DFT results

a-InGaZnO4, Zn atom (neighbours O at 1.96, 2.01, 2.04 and 2.21 Å; H at 1.66 Å; nearest metal Ga at 2.91 Å; 1.66 Å from the defect) at interstitial H (charge 0; as H on metal; nearest metals Zn at 1.7 Å, Ga at 2.4 Å, In at 2.7 Å, Zn at 2.8 Å and Ga at 2.9 Å)
functional: HSE06 on r²SCAN geometries
remark: a learned potential made the glass; the structure isn't a minimum in HSE06; this form is never the stable one in HSE06
net s spin on the atom (in its PAW sphere): 0.005 electrons
net p spin on the atom (in its PAW sphere): 0.019 electrons
net d spin on the atom (in its PAW sphere): 0.074 electrons